First-principles data

formula  system  functional  remark  result
4H-SiC (P63mc) doped with phosphorus to 1.0×10²¹ cm⁻³ (2.08% of the carbon sites)  ordered neutral h-site dopants, 4 Si neighbors, undoped-host lattice (r2SCAN), site sym. 3m, w/o SOC  LAK on r2SCAN geometries  the same calculation in HSE06 missed its lab check; another form is close in energy, and other methods may prefer it  calculated E_g(charged) − E_g(neutral) for the undoped host with as many extra electrons in jellium -0.025 eV; optical effective mass for the same electron doping modelled by a uniform neutralising background instead of dopants 0.441 m0; unscreened plasma energy ħω_p of the undoped host at the same electron density in jellium 1.77 eV
InAs (F-43m) with Se on 3.12% of the As sites (5.6×10²⁰ cm⁻³)  periodic array of neutral dopants, at the undoped r2SCAN+rVV10 lattice, no spin-orbit coupling  TASK on r2SCAN geometries  the same calculation in HSE06 missed its lab check  calculated E_g(charged) − E_g(neutral) for the undoped host with as many extra electrons in jellium -0.019 eV
R3m InGaZnO₄ with 25% of the Zn atoms replaced by La (3.1×10²¹ cm⁻³)  crystalline, Ga and Zn in distinct layers, ordered neutral dopants, lattice constants fixed at pristine r2SCAN values, SOC neglected  TASK on r2SCAN geometries  the same calculation in HSE06 missed its lab check  calculated E_g(charged) − E_g(neutral) for the undoped host with as many extra electrons in jellium -0.074 eV; absorption-edge upshift ΔE (undoped host + jellium, same electron concentration n) 1.866 eV; optical effective mass for the same electron doping modelled by a uniform neutralising background instead of dopants 0.649 m0; unscreened plasma energy ħω_p of the undoped host at the same electron density in jellium 2.55 eV
Ti-doped In₂O₃ (Ia-3, 9.5×10²⁰ cm⁻³, 3.12% of In sites substituted)  dopants: neutral and periodic, site neighbors: 6 O, lattice: undoped r2SCAN, site symmetry: 2, SOC: off  LAK on r2SCAN geometries  the same calculation in HSE06 missed its lab check; another form is close in energy, and other methods may prefer it  calculated E_g(charged) − E_g(neutral) for the undoped host with as many extra electrons in jellium -0.006 eV; absorption-edge upshift ΔE (undoped host + jellium, same electron concentration n) 1.180 eV; optical effective mass for the same electron doping modelled by a uniform neutralising background instead of dopants 0.392 m0; unscreened plasma energy ħω_p of the undoped host at the same electron density in jellium 1.83 eV
3C-SiC (space group F-43m) doped with 1.5×10²¹ cm⁻³ Al occupying 3.12% of the Si sites  periodic neutral impurities, r2SCAN lattice of the undoped host, spin-orbit coupling neglected  HSE06 on r2SCAN geometries  this method missed its lab check  calculated energy gap change of the dopant-free host with an equal number of holes in a homogeneous neutralizing background -0.004 eV; Drude effective mass of the pure host with as many valence-band holes on a homogeneous negative background 0.679 m0; bare plasma frequency ω_p of the pristine host at equal hole density in a uniform neutralising background 1.75 eV
2H-MoSe₂ (space group P63/mmc) with As replacing 1.56% of the Se atoms (5.0×10²⁰ cm⁻³)  bulk layered structure, periodically repeated neutral impurities, r2SCAN+rVV10 lattice of the pure host, spin-orbit coupling not included  r2SCAN on r2SCAN+rVV10 geometries  the same calculation in HSE06 missed its lab check  calculated energy gap change of the dopant-free host with an equal number of holes in a homogeneous neutralizing background 0.007 eV
InGaZnO₄ (R3m) with [Al_Zn] = 7.7×10²⁰ cm⁻³ (6.25% of all Zn sites)  crystalline, Ga and Zn in distinct layers, ordered neutral dopants, lattice constants fixed at pristine r2SCAN values, SOC neglected  TASK on r2SCAN geometries  the same calculation in HSE06 missed its lab check  calculated E_g(charged) − E_g(neutral) for the undoped host with as many extra electrons in jellium -0.023 eV; absorption-edge upshift ΔE (undoped host + jellium, same electron concentration n) 0.906 eV; optical effective mass for the same electron doping modelled by a uniform neutralising background instead of dopants 0.399 m0; unscreened plasma energy ħω_p of the undoped host at the same electron density in jellium 1.63 eV
heavily doped Ge (Fd-3m) with B substituting for 1.85% of the host atoms (8.1×10²⁰ cm⁻³)  periodically doped with neutral impurities, r2SCAN cell parameters from before doping, excluding SOC, CB edge read at the L point  HSE06 on r2SCAN geometries  this method missed its lab check; the band edge that is followed isn't the host's outermost in this method  calculated energy gap change of the dopant-free host with an equal number of holes in a homogeneous neutralizing background -0.022 eV
Si3Ge (P-4m2) with In on 6.25% of the Ge sites (7.5×10²⁰ cm⁻³)  ordered alloy, periodic array of neutral dopants, at the undoped r2SCAN lattice, no spin-orbit coupling  LAK on r2SCAN geometries  the same calculation in HSE06 missed its lab check  calculated energy gap change of the dopant-free host with an equal number of holes in a homogeneous neutralizing background 0.015 eV; Drude effective mass of the pure host with as many valence-band holes on a homogeneous negative background 0.360 m0; bare plasma frequency ω_p of the pristine host at equal hole density in a uniform neutralising background 1.70 eV
3C-SiC (F-43m) with N on 3.12% of the C sites (1.5×10²¹ cm⁻³)  periodic array of neutral dopants, at the undoped r2SCAN lattice, no spin-orbit coupling  HSE06 on r2SCAN geometries  this method missed its lab check  calculated E_g(charged) − E_g(neutral) for the undoped host with as many extra electrons in jellium -0.052 eV; optical effective mass for the same electron doping modelled by a uniform neutralising background instead of dopants 0.358 m0; unscreened plasma energy ħω_p of the undoped host at the same electron density in jellium 2.41 eV
SiGe (F-43m) with Sb on 0.926% of the Ge sites (2.2×10²⁰ cm⁻³)  ordered alloy, periodic array of neutral dopants, at the undoped r2SCAN lattice, no spin-orbit coupling  LAK on r2SCAN geometries  the same calculation in HSE06 missed its lab check  calculated E_g(charged) − E_g(neutral) for the undoped host with as many extra electrons in jellium -0.001 eV; optical effective mass for the same electron doping modelled by a uniform neutralising background instead of dopants 0.319 m0; unscreened plasma energy ħω_p of the undoped host at the same electron density in jellium 0.968 eV
Ge (Fd-3m) with Ga on 1.85% of the Ge sites (8.1×10²⁰ cm⁻³)  periodic array of neutral dopants, at the undoped r2SCAN lattice, no spin-orbit coupling, conduction band edge taken at L  DFT-r2SCAN  the same calculation in HSE06 missed its lab check; the band edge that is followed isn't the host's outermost in this method  calculated energy gap change of the dopant-free host with an equal number of holes in a homogeneous neutralizing background 0.009 eV
Si3Ge (P-4m2) with Te on 2.08% of the Si sites (7.5×10²⁰ cm⁻³)  ordered alloy, periodic array of neutral dopants, site beside 2 Si and 2 Ge, at the undoped r2SCAN lattice, site symmetry mm2, no spin-orbit coupling  LAK on r2SCAN geometries  the same calculation in HSE06 missed its lab check; another form is close in energy, and other methods may prefer it  calculated E_g(charged) − E_g(neutral) for the undoped host with as many extra electrons in jellium 0.002 eV
heavily germanium-doped InAs (F-43m, 1.1×10²¹ dopant atoms/cm³ on 6.25% of the arsenic sites)  periodic impurity array (q = 0), undoped r2SCAN+rVV10 latt. params., w/o SOC  DFT-r2SCAN  the same calculation in HSE06 missed its lab check  calculated energy gap change of the dopant-free host with an equal number of holes in a homogeneous neutralizing background 0.021 eV; blue shift of the absorption edge of the undoped host at the same hole concentration in jellium 0.573 eV; Drude effective mass of the pure host with as many valence-band holes on a homogeneous negative background 0.504 m0; bare plasma frequency ω_p of the pristine host at equal hole density in a uniform neutralising background 1.74 eV
SnO2 (P42/mnm) with Sb on 3.12% of the Sn sites (8.6×10²⁰ cm⁻³)  periodic array of neutral dopants, at the undoped r2SCAN lattice, no spin-orbit coupling  HSE06 on r2SCAN geometries  this method missed its lab check  calculated E_g(charged) − E_g(neutral) for the undoped host with as many extra electrons in jellium -0.086 eV; absorption-edge upshift ΔE (undoped host + jellium, same electron concentration n) 1.238 eV; optical effective mass for the same electron doping modelled by a uniform neutralising background instead of dopants 0.354 m0; unscreened plasma energy ħω_p of the undoped host at the same electron density in jellium 1.83 eV
InAs (space group F-43m) doped with 2.8×10²⁰ cm⁻³ Ge occupying 1.56% of the As sublattice  periodic impurity array (q = 0), undoped r2SCAN+rVV10 latt. params., w/o SOC  TASK on r2SCAN geometries  the same calculation in HSE06 missed its lab check  calculated energy gap change of the dopant-free host with an equal number of holes in a homogeneous neutralizing background 0.006 eV; blue shift of the absorption edge of the undoped host at the same hole concentration in jellium 0.251 eV; Drude effective mass of the pure host with as many valence-band holes on a homogeneous negative background 0.452 m0; bare plasma frequency ω_p of the pristine host at equal hole density in a uniform neutralising background 0.920 eV
InAs (space group F-43m) doped with 6.6×10²⁰ cm⁻³ Zn occupying 3.7% of the In sublattice  periodic impurity array (q = 0), undoped r2SCAN+rVV10 latt. params., w/o SOC  HSE06 on r2SCAN geometries  this method missed its lab check  calculated energy gap change of the dopant-free host with an equal number of holes in a homogeneous neutralizing background -0.012 eV; blue shift of the absorption edge of the undoped host at the same hole concentration in jellium 0.408 eV; Drude effective mass of the pure host with as many valence-band holes on a homogeneous negative background 0.455 m0; bare plasma frequency ω_p of the pristine host at equal hole density in a uniform neutralising background 1.41 eV
hexagonal ZnO (P63mc) with Br substituting for 2.78% of the O atoms (1.2×10²¹ cm⁻³)  periodic neutral impurities, r2SCAN lattice of the undoped host, spin-orbit coupling neglected  HSE06 on r2SCAN geometries  this method missed its lab check  calculated E_g(charged) − E_g(neutral) for the undoped host with as many extra electrons in jellium -0.136 eV; absorption-edge upshift ΔE (undoped host + jellium, same electron concentration n) 1.223 eV; optical effective mass for the same electron doping modelled by a uniform neutralising background instead of dopants 0.437 m0; unscreened plasma energy ħω_p of the undoped host at the same electron density in jellium 1.93 eV
GaAs (space group F-43m) doped with 8.1×10²⁰ cm⁻³ Cd occupying 3.7% of the Ga sublattice  periodic neutral impurities, r2SCAN lattice of the undoped host, spin-orbit coupling neglected  LAK on r2SCAN geometries  the same calculation in HSE06 missed its lab check  calculated energy gap change of the dopant-free host with an equal number of holes in a homogeneous neutralizing background 0.000 eV; blue shift of the absorption edge of the undoped host at the same hole concentration in jellium 0.453 eV; Drude effective mass of the pure host with as many valence-band holes on a homogeneous negative background 0.433 m0; bare plasma frequency ω_p of the pristine host at equal hole density in a uniform neutralising background 1.61 eV
SiGe (space group F-43m) doped with 8.7×10²⁰ cm⁻³ Ga occupying 3.7% of the Ge sublattice  atomically ordered alloy, neutral dopants on a regular lattice, r2SCAN cell of the dopant-free crystal, SOC off  HSE06 on r2SCAN geometries  this method missed its lab check  calculated energy gap change of the dopant-free host with an equal number of holes in a homogeneous neutralizing background -0.012 eV; Drude effective mass of the pure host with as many valence-band holes on a homogeneous negative background 0.326 m0; bare plasma frequency ω_p of the pristine host at equal hole density in a uniform neutralising background 1.92 eV
heavily doped Si (Fd-3m) with Ga substituting for 0.781% of the host atoms (3.9×10²⁰ cm⁻³)  periodic neutral impurities, r2SCAN lattice of the undoped host, spin-orbit coupling neglected  DFT-r2SCAN  the same calculation in HSE06 missed its lab check  calculated energy gap change of the dopant-free host with an equal number of holes in a homogeneous neutralizing background 0.008 eV; Drude effective mass of the pure host with as many valence-band holes on a homogeneous negative background 0.344 m0; bare plasma frequency ω_p of the pristine host at equal hole density in a uniform neutralising background 1.25 eV
hexagonal ZnO (P63mc) with Al substituting for 6.25% of the Zn atoms (2.6×10²¹ cm⁻³)  periodic neutral impurities, r2SCAN lattice of the undoped host, spin-orbit coupling neglected  TASK on r2SCAN geometries  the same calculation in HSE06 missed its lab check  calculated E_g(charged) − E_g(neutral) for the undoped host with as many extra electrons in jellium -0.145 eV; absorption-edge upshift ΔE (undoped host + jellium, same electron concentration n) 1.833 eV; optical effective mass for the same electron doping modelled by a uniform neutralising background instead of dopants 0.556 m0; unscreened plasma energy ħω_p of the undoped host at the same electron density in jellium 2.56 eV
SiGe (space group F-43m) doped with 7.3×10²⁰ cm⁻³ Sb occupying 3.12% of the Si sublattice  atomically ordered alloy, neutral dopants on a regular lattice, r2SCAN cell of the dopant-free crystal, SOC off  HSE06 on r2SCAN geometries  this method missed its lab check  calculated E_g(charged) − E_g(neutral) for the undoped host with as many extra electrons in jellium -0.026 eV; optical effective mass for the same electron doping modelled by a uniform neutralising background instead of dopants 0.358 m0; unscreened plasma energy ħω_p of the undoped host at the same electron density in jellium 1.68 eV
Si-doped In₂O₃ (Ia-3, 9.5×10²⁰ cm⁻³, 3.12% of In sites substituted)  dopants: neutral and periodic, site neighbors: 6 O, lattice: undoped r2SCAN, site symmetry: -3, SOC: off  TASK on r2SCAN geometries  the same calculation in HSE06 missed its lab check; another form is close in energy, and other methods may prefer it  calculated E_g(charged) − E_g(neutral) for the undoped host with as many extra electrons in jellium -0.053 eV; absorption-edge upshift ΔE (undoped host + jellium, same electron concentration n) 1.084 eV; optical effective mass for the same electron doping modelled by a uniform neutralising background instead of dopants 0.395 m0; unscreened plasma energy ħω_p of the undoped host at the same electron density in jellium 1.83 eV
P-doped Si₃Ge (P-4m2, 2.08% of Si sites substituted, 7.5×10²⁰ cm⁻³)  ordered alloy, periodic array of neutral dopants, site beside 4 Si, at the undoped r2SCAN lattice, site symmetry -42m, no spin-orbit coupling  DFT-r2SCAN  the same calculation in HSE06 missed its lab check; another form is close in energy, and other methods may prefer it  calculated E_g(charged) − E_g(neutral) for the undoped host with as many extra electrons in jellium -0.001 eV
β-Ga₂O₃ (C2/m) with 4.17% Si occupancy of the Ga sublattice (N_Si = 1.6×10²¹ cm⁻³)  neutral impurity under periodic boundary conditions, site surrounded by 4 O, site-symmetry group m (C_s), cell held at the undoped r2SCAN lattice, without spin-orbit coupling  LAK on r2SCAN geometries  the same calculation in HSE06 missed its lab check  calculated E_g(charged) − E_g(neutral) for the undoped host with as many extra electrons in jellium -0.009 eV; absorption-edge upshift ΔE (undoped host + jellium, same electron concentration n) 1.345 eV; optical effective mass for the same electron doping modelled by a uniform neutralising background instead of dopants 0.482 m0; unscreened plasma energy ħω_p of the undoped host at the same electron density in jellium 2.13 eV
magnesium-doped P6₃mc GaN with 2.08% substitution on the gallium sublattice (9.2×10²⁰ dopant atoms/cm³)  periodic neutral impurities, r2SCAN lattice of the undoped host, spin-orbit coupling neglected  DFT-r2SCAN  the same calculation in HSE06 missed its lab check  calculated energy gap change of the dopant-free host with an equal number of holes in a homogeneous neutralizing background 0.022 eV; blue shift of the absorption edge of the undoped host at the same hole concentration in jellium 0.250 eV; Drude effective mass of the pure host with as many valence-band holes on a homogeneous negative background 1.46 m0; bare plasma frequency ω_p of the pristine host at equal hole density in a uniform neutralising background 0.929 eV
SnO₂:Cl (P42/mnm, 1.56% of O sites, [Cl] = 8.6×10²⁰ cm⁻³)  periodically repeated neutral impurities of C_2v symmetry, r2SCAN lattice of the pure host, spin-orbit coupling not included  LAK on r2SCAN geometries  the same calculation in HSE06 missed its lab check; another form is close in energy, and other methods may prefer it  calculated E_g(charged) − E_g(neutral) for the undoped host with as many extra electrons in jellium -0.001 eV; absorption-edge upshift ΔE (undoped host + jellium, same electron concentration n) 1.239 eV; optical effective mass for the same electron doping modelled by a uniform neutralising background instead of dopants 0.381 m0; unscreened plasma energy ħω_p of the undoped host at the same electron density in jellium 1.77 eV
SiGe (space group F-43m) doped with 8.7×10²⁰ cm⁻³ B occupying 3.7% of the Si sublattice  atomically ordered alloy, neutral dopants on a regular lattice, r2SCAN cell of the dopant-free crystal, SOC off  DFT-r2SCAN  the same calculation in HSE06 missed its lab check  calculated energy gap change of the dopant-free host with an equal number of holes in a homogeneous neutralizing background 0.019 eV; Drude effective mass of the pure host with as many valence-band holes on a homogeneous negative background 0.326 m0; bare plasma frequency ω_p of the pristine host at equal hole density in a uniform neutralising background 1.92 eV
InGaZnO4 (R3m) with Si on 25% of the Zn sites (3.1×10²¹ cm⁻³)  crystal with Ga and Zn in separate layers, periodic array of neutral dopants, at the undoped r2SCAN lattice, no spin-orbit coupling  DFT-r2SCAN  the same calculation in HSE06 missed its lab check  calculated E_g(charged) − E_g(neutral) for the undoped host with as many extra electrons in jellium -0.028 eV; absorption-edge upshift ΔE (undoped host + jellium, same electron concentration n) 2.698 eV; optical effective mass for the same electron doping modelled by a uniform neutralising background instead of dopants 0.786 m0; unscreened plasma energy ħω_p of the undoped host at the same electron density in jellium 3.28 eV
Si (Fd-3m) with Te on 1.56% of the Si sites (7.7×10²⁰ cm⁻³)  periodic array of neutral dopants, at the undoped r2SCAN lattice, no spin-orbit coupling  LAK on r2SCAN geometries  the same calculation in HSE06 missed its lab check  calculated E_g(charged) − E_g(neutral) for the undoped host with as many extra electrons in jellium -0.009 eV; optical effective mass for the same electron doping modelled by a uniform neutralising background instead of dopants 0.388 m0; unscreened plasma energy ħω_p of the undoped host at the same electron density in jellium 2.35 eV
heavily doped Si (Fd-3m) with In substituting for 1.56% of the host atoms (7.7×10²⁰ cm⁻³)  periodic neutral impurities, r2SCAN lattice of the undoped host, spin-orbit coupling neglected  TASK on r2SCAN geometries  the same calculation in HSE06 missed its lab check  calculated energy gap change of the dopant-free host with an equal number of holes in a homogeneous neutralizing background 0.017 eV; Drude effective mass of the pure host with as many valence-band holes on a homogeneous negative background 0.333 m0; bare plasma frequency ω_p of the pristine host at equal hole density in a uniform neutralising background 1.79 eV